With PBEsol, we obtain for Ti2CuAl2 [I4mm] (+2% biaxial strain in the (001) plane) a density of states within about 0.2 eV of the Fermi level of 0.665 states/eV per atom, an energy relative to the unstrained cell of 5.582 meV/atom and a mean in-plane stress, positive in tension of 3.214 GPa.
With OFR2, we obtain for Ta5Nb4 [I4/mmm, tetragonal] a density of states within about 0.2 eV of the Fermi level of 1.408 states/eV per atom.
With LDA, we obtain for 1T-VS2 [P-3m1] (-1% biaxial strain in the (10-10) plane) a density of states within about 0.2 eV of the Fermi level of 0.716 states/eV per atom and a mean Fermi velocity of 3.225 10⁵ m/s.
Calculations on PdTiNi2Ge2 [P-6m2, hexagonal] (on the lattice of PdCoNi2Ge2) with HSE06 yield a density of states within about 0.2 eV of the Fermi level of 0.387 states/eV per atom.